Simulation summary

[DFT-PBEsol] Y4Au3Sb (I4/mmm), on the lattice of Ca4Au3Sb: density of states within about 0.2 eV of the Fermi level = 0.863 states/eV per atom
[DFT (LDA)] TaTiSi (P-62m), on the lattice of TaMoSi: density of states within about 0.2 eV of the Fermi level = 0.830 states/eV per atom